Calculated properties

gas-phase reaction TaF4Br → TaF3Br + F; PBE0-D3(BJ); DH_298 (bond dissociation enthalpy): 553.5 kJ mol⁻¹; molar reaction entropy Δ_rS_m at 298 K and 1 bar: 152 J/(mol K)
gas-phase reaction Ge(CF3)4 → Ge(CF3)3 + CF3; PBE0-D3(BJ); DH_298 (bond dissociation enthalpy): 286.4 kJ mol⁻¹; molar reaction entropy Δ_rS_m at 298 K and 1 bar: 202 J/(mol K)